Simulation summary

| crystal | space group | system | theory | remark | apparent carrier conc. n_Hall at 295 K (from magnitude of avg. RH) [×10²² cm⁻³] |
|---|---|---|---|---|---|
| monoclinic TaS3 | C2/m | r2SCAN structure, axes b < c < a | LAK + Boltzmann transport with a constant mean free path | the same calculation in r2SCAN missed its lab check; without dispersion, so weakly bound layers or chains may lie too far apart; the mean Hall coefficient's sign depends on the scattering that is assumed; may not be converged; so anisotropic that a polycrystal's value can lie far from the mean; numerically unsure, as it hardly conducts in one direction | 0.404 |